Simulation summary

## Zr5Bi3S (P63/mcm, no. 193)
r2SCAN+rVV10 results
ρ: 9.40 g/cc
decomposition energy ΔEd (compound minus competing phases): 3 meV/atom
cohesion energy: 5.32 eV/atom
density of states at the Fermi level: 0.46 per eV per atom

## CsLa8Zn4Ge3AsO9 (P21/m, no. 11)
DFT-r2SCAN results
ρ: 6.21 g/cc
decomposition energy ΔEd (compound minus competing phases): 22 meV/atom
cohesion energy: 5.39 eV/atom

## Zn2AlAsSe2 (C222, no. 21)
DFT-r2SCAN results
ρ: 4.74 g/cc
decomposition energy ΔEd (compound minus competing phases): 26 meV/atom
cohesion energy: 3.16 eV/atom

## Cd10Ga3O16 (R-3m, no. 166)
DFT-r2SCAN results
ρ: 7.04 g/cc
decomposition energy ΔEd (compound minus competing phases): 107 meV/atom
cohesion energy: 3.54 eV/atom
density of states at the Fermi level: 0.41 per eV per atom

## Pt2SnO6 (P-31m, no. 162)
r2SCAN+rVV10 results
ρ: 9.28 g/cc
decomposition energy ΔEd (compound minus competing phases): 118 meV/atom
cohesion energy: 4.63 eV/atom

## MgHf4O9 (I-4, no. 82)
DFT-r2SCAN results
ρ: 9.30 g/cc
cohesion energy: 7.44 eV/atom

## BaAc2GeSe2 (P63/mmc)
r2SCAN+rVV10 results
ρ: 6.58 g/cc
cohesion energy: 5.00 eV/atom

## MgAl2Te4 (R-3m)
r2SCAN+rVV10 results
ρ: 4.53 g/cc
decomposition energy ΔEd (compound minus competing phases): 31 meV/atom
cohesion energy: 3.42 eV/atom

## Sc4ZrTi2N8 (Immm)
DFT-r2SCAN results
ρ: 4.62 g/cc
decomposition energy ΔEd (compound minus competing phases): 117 meV/atom
cohesion energy: 6.49 eV/atom
density of states at the Fermi level: 0.10 per eV per atom

## NaSrCu2ScTiS6 (P21, no. 4)
DFT-r2SCAN results
ρ: 3.79 g/cc
decomposition energy ΔEd (compound minus competing phases): 19 meV/atom
cohesion energy: 4.62 eV/atom

## K2Y2Se3 (R-3m, no. 166)
r2SCAN+rVV10 results
ρ: 3.68 g/cc
decomposition energy ΔEd (compound minus competing phases): 28 meV/atom
cohesion energy: 4.40 eV/atom
density of states at the Fermi level: 0.32 per eV per atom

## Co10Ni3Si30 (R-3m)
DFT-r2SCAN results
ρ: 4.73 g/cc
decomposition energy ΔEd (compound minus competing phases): 34 meV/atom
cohesion energy: 5.03 eV/atom
density of states at the Fermi level: 0.26 per eV per atom

## Sc2HfO5 (Cmcm, no. 63)
DFT-r2SCAN results
ρ: 5.40 g/cc
decomposition energy ΔEd (compound minus competing phases): 15 meV/atom
cohesion energy: 7.40 eV/atom

## Hf7B10N2 (P-6m2, no. 187)
DFT-r2SCAN results
ρ: 11.82 g/cc
decomposition energy ΔEd (compound minus competing phases): 21 meV/atom
cohesion energy: 7.33 eV/atom
density of states at the Fermi level: 0.15 per eV per atom

## La3ThNb8Al16 (I4/mmm, no. 139)
DFT-r2SCAN results
ρ: 5.59 g/cc
decomposition energy ΔEd (compound minus competing phases): 51 meV/atom
cohesion energy: 4.93 eV/atom
density of states at the Fermi level: 0.70 per eV per atom

## Zr8GeSi7 (P21/m)
DFT-r2SCAN results
ρ: 5.82 g/cc
decomposition energy ΔEd (compound minus competing phases): 1 meV/atom
cohesion energy: 6.10 eV/atom
density of states at the Fermi level: 0.21 per eV per atom

## pyrite-type NiSe2 (Pa-3)
DFT-r2SCAN results
ρ: 6.55 g/cc
cohesion energy: 3.56 eV/atom
measured: density 6.72 g/cm³ (pyrite, powder, 298 K, pycnometry)

## Ni2Cu4Ag4Al5 (I4/mmm, no. 139)
DFT-r2SCAN results
ρ: 7.61 g/cc
decomposition energy ΔEd (compound minus competing phases): 43 meV/atom
cohesion energy: 3.89 eV/atom
density of states at the Fermi level: 0.23 per eV per atom

## Ra(NO3)2 (R-3m, no. 166), non-spin-polarized
r2SCAN+rVV10 results
ρ: 4.41 g/cc
cohesion energy: 4.31 eV/atom

## AgScZrTiTe6 (P312, no. 149)
DFT-r2SCAN results
ρ: 5.83 g/cc
decomposition energy ΔEd (compound minus competing phases): 38 meV/atom
cohesion energy: 3.99 eV/atom
density of states at the Fermi level: 0.12 per eV per atom

## PbSnSb2Te2 (P3m1, no. 156)
r2SCAN+rVV10 results
ρ: 6.98 g/cc
decomposition energy ΔEd (compound minus competing phases): 36 meV/atom
cohesion energy: 3.06 eV/atom

## HfCdB (P-3m1, no. 164)
r2SCAN+rVV10 results
ρ: 10.77 g/cc
decomposition energy ΔEd (compound minus competing phases): 8 meV/atom
cohesion energy: 5.35 eV/atom
density of states at the Fermi level: 0.21 per eV per atom

## infinite-layer CaCuO2
r2SCAN+U results
ρ: 4.82 g/cc
decomposition energy ΔEd (compound minus competing phases): 13 meV/atom

## Pm4C2O (R-3m, no. 166)
rev-vdW-DF2 results
ρ: 7.20 g/cc
decomposition energy ΔEd (compound minus competing phases): 0 meV/atom
density of states at the Fermi level: 0.38 per eV per atom

## KMg3AlGe3O10(OH)F (P1, no. 1)
DFT-r2SCAN results
ρ: 3.47 g/cc
cohesion energy: 5.11 eV/atom

## YSnTe3 (R3m)
DFT-r2SCAN results
ρ: 5.72 g/cc
cohesion energy: 3.73 eV/atom
density of states at the Fermi level: 0.597 per eV per atom

## Ti8C3N4 (R-3m, no. 166)
DFT-PBEsol results
ρ: 5.18 g/cc
decomposition energy ΔEd (compound minus competing phases): 25 meV/atom
density of states at the Fermi level: 0.27 per eV per atom

## ReTc3O (P-3m1, no. 164)
DFT-r2SCAN results
ρ: 12.17 g/cc
decomposition energy ΔEd (compound minus competing phases): 19 meV/atom
density of states at the Fermi level: 0.60 per eV per atom

## Ba2BeS2F2 (Ibam, no. 72)
r2SCAN+rVV10 results
ρ: 4.44 g/cc
decomposition energy ΔEd (compound minus competing phases): 80 meV/atom
cohesion energy: 5.18 eV/atom

## CsAgSiTe3 (C2/m, no. 12)
r2SCAN+rVV10 results
ρ: 4.78 g/cc
cohesion energy: 3.16 eV/atom

## NaGaF4 (Pnma), no spin
DFT-r2SCAN results
ρ: 3.78 g/cc
cohesion energy: 4.18 eV/atom

## Rh5Cd2SiB2 (Pmc21, no. 26)
DFT-r2SCAN results
ρ: 9.90 g/cc
decomposition energy ΔEd (compound minus competing phases): 79 meV/atom
cohesion energy: 5.05 eV/atom
density of states at the Fermi level: 0.37 per eV per atom